First-principles data

LuAgNi6O8 (space group R-3); PBE+U; highest spin magnetic moment among all atomic sites: 1.750 Bohr magnetons
Sc (space group P6/mmm); WC (remark: doubtful: it includes the strain energy of another functional's geometry); energy with respect to the hexagonal close-packed structure: 57.41 meV per atom
MoVN2 (space group P-6m2), on the lattice of MoNbN2; DFT (PBE); DOS within ~0.2 eV of E_F: 0.515 states/eV per atom; avg. Fermi velocity v_F: 3.021 10⁵ m/s
AlTaSe2Te2, sheet, +3% uniaxial strain along a shortest lattice vector; DFT (PBEsol); lattice constant a: 3.498 Å; unit cell dimension b: 6.686 Å; mean distance to the closest neighbouring atom: 2.611 Å; thickness between the outermost atoms: 3.401 Å; shortest center-to-vertex distance in the Te coordination polyhedron: 2.768 Å; longest Te–neighbour distance in the first coordination sphere: 2.893 Å
AgH (space group P63mc); DFT-LDA; volume: 10.5 Å³/atom
GeSc₃SbS₇ (space group P3m1); rVV10; ρ_calc: 3.434 g/cc; mean distance to the closest neighbouring atom: 2.607 Å; lattice constant a: 3.812 Å; unit cell dimension c: 21.27 Å; Sc-site bond length averaged over the 6 nearest neighbours: 2.638 Å
AgScOSe (space group Pmm2); PBE+D3(BJ); DOS within ~0.2 eV of E_F: 0.225 states/eV per atom; avg. Fermi velocity v_F: 6.724 10⁵ m/s
SiGe (space group P6₃/mmc); r2SCAN meta-GGA; DOS within ~0.2 eV of E_F: 0.323 states/eV per atom; avg. Fermi velocity v_F: 12.23 10⁵ m/s; relative energy vs. the sphalerite-type polymorph: 439.5 meV per atom
TaW₅CN₅ (space group P3m1); PET-OMAD-S (machine-learned potential); formation energy: -0.16 eV atom⁻¹
hafnium zirconium nitride (HfZrN₂) (space group P6̄m2), +2.25% biaxial strain in the (10-10) plane, other dimensions held; vdW-DF-C09; DOS within ~0.2 eV of E_F: 0.286 states/eV per atom; strain energy per atom: 23.12 meV per atom; ⟨σ_∥⟩ (tension positive): 13.25 GPa
Ti₄CN₃ (space group Pm3̄m), at 7.5 GPa; GFN1-xTB (tight binding); arithmetic mean of the Voigt and Reuss shear moduli: 126.7 GPa; polycrystalline Young's modulus (Hill): 329.4 GPa; c11: 451.4 GPa; c12: 185.9 GPa; c44: 122.8 GPa; Poisson's ratio (Hill): 0.300
Hf2NbN3 (space group Cmmm); r2SCAN meta-GGA; relative energy vs. I4/mmm ordering: 9.115 meV per atom